Calculated properties

Calculations on a Zn atom (bonded to 4 O; 2.16 Å from the defect) at an O vacancy holding two H (charge 0; as two H on metals; the missing O was bonded to 2 In and 1 Zn; nearest metals In at 2.0 Å, In at 2.1 Å, Zn at 2.2 Å, Ga at 2.9 Å and Zn at 3.3 Å) in amorphous InGaZnO₄ quenched at 3 K/ps with LAK on r2SCAN geometries (remark: such values missed their lab check; a learned potential made the glass; the sign means little, as η is near 1) yield a ⁶⁷Zn quadrupole coupling C_Q (eQV_zz/h) of 30.9 MHz.